## orthorhombic LaLu2TaO7 (lanthanum lutetium tantalum oxide) (Cmcm)
DFT-r2SCAN results
directional harmonic mean hole mass ⟨1/mh*⟩⁻¹: 1.487 mₑ

## Bi5GeS4 (I4/m)
DFT (LDA) results
density of electronic states g(E) within roughly 0.2 eV on either side of the Fermi level: 0.588 states/eV per atom

## Fe2Pt3Ni7 (C2/m)
DFT-PBEsol results
lowest zone-center optical phonon frequency (negative if imaginary): 83.19 cm^-1

## hexagonal ordered NaCdGe0.5Sn0.5 (P-6m2), at the lattice parameters of Na2Zn2GeSn
DFT-PBEsol results
reflectance at 589 nm: 39.13 %
refractive index n (λ = 589 nm): 2.529
optical constant k at λ = 589 nm: 2.041
refractive index n (λ = 193 nm): 0.599
optical constant k at λ = 193 nm: 1.885

## rhombohedral In3GaAl3As7 (indium gallium aluminum arsenide) (R3m)
DFT-HSE06 results
V/N: 25 Å³ per atom

## Heusler MnCo2Si (Fm-3m), +2.4% biaxial strain in the (001) plane, other dimensions held
PBEsol+DMFT results
largest long-lived d-shell local moment in the paramagnetic state: 3.356 μ_B
highest instantaneous on-site magnetic moment of the d electrons: 3.547 μ_B

## Y3InS6 (Cmc21)
PET-MAD-S 1.6 (machine-learned potential) results
K0: 67 GPa

## rhombohedral H6SeSBr2 (R3m), (0001)-plane biaxial strain: +0.5%
HSE06+D3 results
electron band mass: 0.34 mₑ

## hexagonal Y6PdIn2 intermetallic (P-62m), +2.4% shear, axes [1-100] and [11-20]
DFT-r2SCAN results
density of electronic states g(E) within roughly 0.2 eV on either side of the Fermi level: 1.375 states/eV per atom
energy difference ΔE with respect to the unstrained lattice: 1.182 meV per atom
shearing stress: 0.573 GPa

## trigonal Sr3Ga3Ge2TaO14 (P321)
DFT-HSE06 results
E_f: -2.5 eV/atom

## tetragonal ordered HfSi0.5Ge0.5O4 (I-4m2)
DFT-HSE06 results
V/N: 11 Å³ per atom

## monoclinic BaSiS3 (C2/m)
DFT-r2SCAN results
V/N: 25 Å³ per atom